{"compound": "amorphous Ga-Zn-O with Ga:Zn = 5:1", "system": "Ga atom (neighbours O at 1.82, 1.84, 1.89 and 1.90 Å; nearest metal Ga at 2.80 Å; 6.34 Å from the defect) at an O vacancy holding one H (charge 0; as H on metal; the missing O was bonded to 2 Ga and 2 Zn; nearest metals Zn at 1.8 Å, Ga at 1.9 Å, Zn at 2.2 Å, Ga at 2.3 Å and Ga at 3.2 Å)", "method": "LAK on r2SCAN geometries", "remark": "not checked against measurements; a learned potential made the glass; the isotropic part lacks core polarization; this form is never the stable one in HSE06", "isotropic ⁶⁹Ga hyperfine interaction A_iso [MHz]": 30.0, "gallium-69 principal hyperfine value of least magnitude [MHz]": 27.6, "intermediate-magnitude principal value of the ⁶⁹Ga hyperfine tensor [MHz]": 27.9, "⁶⁹Ga HFC tensor principal value of greatest magnitude [MHz]": 34.6}
{"compound": "amorphous Ga2O3", "system": "Ga atom (neighbours O at 1.87, 1.89, 1.89 and 2.01 Å; nearest metal Ga at 2.86 Å; 1.73 Å from the defect) at an O vacancy (charge +1; the missing O was bonded to 3 Ga; nearest metals Ga at 1.7 Å, Ga at 1.9 Å, Ga at 2.4 Å, Ga at 3.3 Å and Ga at 3.6 Å)", "method": "HSE06 on r2SCAN geometries", "remark": "not checked against measurements; a learned potential made the glass; this method's Ga and In couplings were 30 to 70% too small in two measured radicals; the isotropic part lacks core polarization; this form is never the stable one in HSE06", "isotropic ⁶⁹Ga hyperfine interaction A_iso [MHz]": 971, "gallium-69 principal hyperfine value of least magnitude [MHz]": 931, "intermediate-magnitude principal value of the ⁶⁹Ga hyperfine tensor [MHz]": 935, "⁶⁹Ga HFC tensor principal value of greatest magnitude [MHz]": 1049}
{"compound": "amorphous InGaZnO4", "system": "Ga atom (neighbours O at 1.89, 1.94, 1.97 and 1.99 Å; H at 1.64 Å; nearest metal In at 2.97 Å; 1.64 Å from the defect) at an O vacancy holding one H (charge 0; as H on metal; the missing O was bonded to 2 In, 1 Ga and 1 Zn; nearest metals Ga at 2.1 Å, In at 2.2 Å, Zn at 2.3 Å, In at 2.3 Å and Zn at 3.3 Å)", "method": "r2SCAN", "remark": "not checked against measurements; a learned potential made the glass; the structure isn't a minimum in HSE06; it may ionize in a larger cell; this method's Ga and In couplings were 30 to 70% too small in two measured radicals; the isotropic part lacks core polarization; this form is never the stable one in HSE06", "isotropic ⁶⁹Ga hyperfine interaction A_iso [MHz]": 175, "gallium-69 principal hyperfine value of least magnitude [MHz]": 166, "intermediate-magnitude principal value of the ⁶⁹Ga hyperfine tensor [MHz]": 167, "⁶⁹Ga HFC tensor principal value of greatest magnitude [MHz]": 193}
{"compound": "amorphous In-Ga-O with In:Ga = 1:5", "system": "Ga atom (neighbours O at 1.86, 1.88, 1.94, 1.97 and 2.25 Å; nearest metal Ga at 3.02 Å; 4.72 Å from the defect) at an O vacancy (charge +1; the missing O was bonded to 1 In and 2 Ga; nearest metals Ga at 1.7 Å, In at 1.9 Å, Ga at 2.3 Å, Ga at 3.2 Å and Ga at 3.4 Å)", "method": "r2SCAN", "remark": "not checked against measurements; a learned potential made the glass; this method's Ga and In couplings were 30 to 70% too small in two measured radicals; the isotropic part lacks core polarization; this form is never the stable one in HSE06", "isotropic ⁶⁹Ga hyperfine interaction A_iso [MHz]": 66.3, "gallium-69 principal hyperfine value of least magnitude [MHz]": 64.0, "intermediate-magnitude principal value of the ⁶⁹Ga hyperfine tensor [MHz]": 64.2, "⁶⁹Ga HFC tensor principal value of greatest magnitude [MHz]": 70.9}
{"compound": "amorphous Ga-Zn-O with Ga:Zn = 1:1", "system": "Ga atom (neighbours O at 1.81, 1.84, 1.84 and 1.87 Å; nearest metal Ga at 3.00 Å; 4.94 Å from the defect) at an O vacancy (charge +1; the missing O was bonded to 2 Ga and 1 Zn; nearest metals Ga at 1.8 Å, Zn at 2.5 Å, Ga at 2.7 Å, Zn at 3.6 Å and Ga at 3.7 Å)", "method": "HSE06 on r2SCAN geometries", "remark": "not checked against measurements; a learned potential made the glass; this method's Ga and In couplings were 30 to 70% too small in two measured radicals; the isotropic part lacks core polarization; this form is never the stable one in HSE06", "isotropic ⁶⁹Ga hyperfine interaction A_iso [MHz]": 59.9, "gallium-69 principal hyperfine value of least magnitude [MHz]": 56.3, "intermediate-magnitude principal value of the ⁶⁹Ga hyperfine tensor [MHz]": 56.8, "⁶⁹Ga HFC tensor principal value of greatest magnitude [MHz]": 66.4}
{"compound": "amorphous In-Ga-Zn oxide (In:Ga:Zn = 1:3:6)", "system": "Ga atom (neighbours O at 1.83, 1.84, 1.87 and 1.90 Å; nearest metal Zn at 2.96 Å; 2.39 Å from the defect) at interstitial H (charge 0; as H on metal; nearest metals Zn at 1.8 Å, Zn at 1.8 Å, Ga at 2.4 Å, Ga at 2.7 Å and Zn at 3.0 Å)", "method": "HSE06 on r2SCAN geometries", "remark": "a learned potential made the glass; the structure isn't a minimum in HSE06; this method's Ga and In couplings were 30 to 70% too small in two measured radicals; the isotropic part lacks core polarization; this form is never the stable one in HSE06", "isotropic ⁶⁹Ga hyperfine interaction A_iso [MHz]": -37.3, "gallium-69 principal hyperfine value of least magnitude [MHz]": -36.7, "intermediate-magnitude principal value of the ⁶⁹Ga hyperfine tensor [MHz]": -37.5, "⁶⁹Ga HFC tensor principal value of greatest magnitude [MHz]": -37.7}
{"compound": "amorphous Ga-Zn-O with Ga:Zn = 2:1", "system": "Ga atom (neighbours O at 1.79, 1.86, 1.93 and 1.96 Å; nearest metal Ga at 3.11 Å; 3.97 Å from the defect) at an O vacancy holding one H (charge 0; as H on metal; the missing O was bonded to 2 Ga and 2 Zn; nearest metals Zn at 1.7 Å, Ga at 2.1 Å, Zn at 2.4 Å, Ga at 2.5 Å and Ga at 3.5 Å)", "method": "HSE06 on r2SCAN geometries", "remark": "not checked against measurements; a learned potential made the glass; this method's Ga and In couplings were 30 to 70% too small in two measured radicals; the isotropic part lacks core polarization; this form is never the stable one in HSE06", "isotropic ⁶⁹Ga hyperfine interaction A_iso [MHz]": 89.0, "gallium-69 principal hyperfine value of least magnitude [MHz]": 85.0, "intermediate-magnitude principal value of the ⁶⁹Ga hyperfine tensor [MHz]": 85.0, "⁶⁹Ga HFC tensor principal value of greatest magnitude [MHz]": 96.0}